Crystal	Symmetry	Case	Theory	Remark	Surface energy per unit area [J/m²]
BaSrGeSi3	Pnma	(010) surface	DFT (r2SCAN)	-	0.55
L12 scandium trialuminide	-	(221) face	DFT (r2SCAN)	-	1.50
rhombohedral Sb7Te	#160	(01-15) face	r2SCAN+rVV10	-	0.36
orthorhombic K2TaVN4	#61	(101) face	DFT (r2SCAN)	-	1.56
triclinic Mg3Zn8GaTe12	#1	(100) face	DFT (r2SCAN)	-	0.38
MnPdHg	I4mm	(103) surface	DFT (r2SCAN)	-	1.19
La3AgSnS7	P63	(10-12) surface	DFT (r2SCAN)	-	0.65
orthorhombic Mn5FeCo6	#65	(100) face	DFT (r2SCAN)	-	2.44
orthorhombic Ti3Fe3AlSb3	#44	(011) face, non-spin-polarized	DFT (r2SCAN)	may be polar	1.47
W7Mo	R-3m	(10-10) surface	DFT (r2SCAN)	-	3.65
rhombohedral europium(II) metaborate (EuB2O4)	#148	(0001) face	DFT (r2SCAN)	-	0.44
tetragonal HfPt5Si	#123	(112) face	DFT (r2SCAN)	-	1.59